Calculated properties

1. AgGaTe2 in Pmn21: DFT-PBEsol computed bandgap 0.0 eV [experiment: AgGaTe2 (chalcopyrite, I-42d): band gap = 1.32 eV (300 K)]
2. TaV$_2$Ga intermetallic in #123: optPBE-vdW density of states N(E) averaged over approximately E$_F$ ± 0.4 eV 0.874 states/eV per atom
3. titanite-type CaGe2O5 in C2/c, K substituting for Ca, 1 in 4: hybrid DFT (HSE06) ΔE$_{sub}$ 5.5 eV
4. ZnMn3O7 in R-3: DFT (r2SCAN) (remark: not the ground state) maximum local spin moment 2.637 μB
5. cubic perovskite BaMoO$_3$ in #221, substitutional Na on the Ba site, 12.5% Na doping: hybrid DFT (HSE06) density of states N(E) averaged over approximately E$_F$ ± 0.4 eV 0.281 states/eV per atom
6. MnFe2Pt2Ni5 in C2/m, neutral Pt-on-Ni antisite (next to 4 Fe, 3 Mn, 4 Ni and 1 Pt), 30-atom cell: DFT-PBEsol density of states N(E) averaged over approximately E$_F$ ± 0.4 eV 1.003 states/eV per atom, DOS spin polarization near E$_F$ -24.45 %, cell spin magnetic moment 38.01 μB, maximum local spin moment 3.189 μB
7. O$_7$P$_2$Si in #14: hybrid DFT (HSE06) computed largest spacing between adjacent energy levels near the Fermi level 7.498 eV, computed E$_{gap}$ (HOMO-LUMO) 7.498 eV
8. V$_3$C (vanadium carbide), film with its surfaces parallel to the (100) planes, thickness ≈ 8 Å, W substituted for the outermost V: DFT-PBEsol vacuum work function 4.9 eV
9. RhAu$_8$ intermetallic in #139, (100) facet, slab thickness = 8.6 Å: DFT-PBEsol specific surface energy 1.3 J/m2
10. Hg2Mg3SSe4 in Cm: DFT (r2SCAN) a 7.343 Å, lattice parameter b 4.243 Å, c-axis length 17.39 Å, crystal density 5.089 g/cc, mean NN distance 2.563 Å, mean bond length at the Se site for 4-fold coordination 2.604 Å
11. C$_4$NZr$_5$ in #71, (010) facet, slab thickness = 9.3 Å: r²SCAN+SOC vacuum work function 3.4 eV
12. Sb4SeTe5 in Imm2, (100) surface, 4.3 Å film: hybrid DFT (HSE06) (remark: doubtful) density of states N(E) averaged over approximately E$_F$ ± 0.2 eV 0.277 states/eV per atom
13. BaCa2RuFe2O9 in P3m1: HSEsol (remark: doubtful: it includes the strain energy of another functional's geometry) mixing energy relative to Ba$_3$RuFe$_2$O$_9$ and Ca$_3$RuFe$_2$O$_9$ in the P$\bar{3}$m1 structure 5.927 meV per atom
14. rocksalt PoSr: DFT (r2SCAN) Hill-averaged shear modulus G$_H$ 19.69 GPa, E$_{VRH}$ 48.75 GPa, c$_{11}$ 73.41 GPa, c$_{12}$ 9.83 GPa, c$_{44}$ 14.14 GPa, Poisson's ratio (Hill) 0.238
15. HfZr$_2$TiS$_8$ (hafnium zirconium titanium sulfide), neutral vacancy on the S sublattice (site 8 of 8) in a sheet, 36 atoms/cell: hybrid DFT (HSE06) (remark: doubtful) VBM depth below vacuum 5.9 eV
16. AuPd$_2$InSn$_2$ intermetallic, film with its surfaces parallel to the (10$\bar{1}$0) planes, ~12 Å thick, indexed on the ordered crystal's axes: DFT-PBEsol vacuum work function 4.4 eV
17. CoNiAs (cobalt nickel arsenide) in #189, (10$\bar{1}$0) facet, slab thickness = 20.8 Å: SG4 (remark: doubtful: it includes the strain energy of another functional's geometry) specific surface energy 1.7 J/m2
18. HfZr4TiN6 in Pm, O substituting for N (next to 2 Ti and 4 Zr), 1 in 12: hybrid DFT (HSE06) ΔE$_{sub}$ -1.5 eV
19. SnGe$_5$ (tin germanide) in #11, (010) facet, 8.2 Å film with H-terminated surfaces: HISS computed lowest direct band-gap energy E$_{dir}$ 1.956 eV
20. SrIr2As2 in I4/mmm: TM density of states N(E) averaged over approximately E$_F$ ± 0.2 eV 0.418 states/eV per atom
21. Hf4NbN4 in I4/m, neutral N interstitial, 36-atom cell, from the pure elements: vdW-DF3-opt1 (remark: doubtful: it includes the strain energy of another functional's geometry) formation energy E$_f$ -2.8 eV
22. A15 Ta3Au in Pm-3n, Ti substituting for Au, 1 in 8: PET-MAD-S 1.6 (machine-learned potential) ΔE$_{sub}$ -0.3 eV
23. Sr$_3$NiAl$_3$Ge$_2$ (strontium nickel aluminum germanide) in #157, neutral vacancy on the Al sublattice, 27-atom supercell, referenced to the pure elements: AM05 (remark: doubtful: it includes the strain energy of another functional's geometry) formation energy E$_f$ 1.3 eV
24. Zr$_7$ScPb$_8$ intermetallic in #8: optB86b-vdW computed bandgap 0.0 eV